We ran LC-ωPBE-D3(BJ)/SMD//B3LYP-D4 on the aqueous cleavage of the Ge-Ge bond of GeHF2-GeH3 (a cluster model of germanium) by HF (3 further explicit waters, etchant at 1 mol/L, associative path) (remark: this method missed its lab check; in ωB97M-V/SMD it lies below a neighboring minimum, so is no barrier from that side) and found that its G(TS1) − G(separated reactants) for Ge–F bond formation with H transfer at 25 °C is 27.5 kJ/mol and its relative Gibbs energy of the third transition state (hydrogen transfer, 25 °C, separated reactants = 0) is 164.3 kJ/mol.
We ran LDA on P21/c HfO2 co-doped with 3.12% Gd on the cation sublattice and 1.56% F on the anion sublattice (zero stress, one Hf31GdO63F special quasirandom structure (SQS)) (remark: not checked against measurements) and found that its mean optical dielectric constant is 4.93.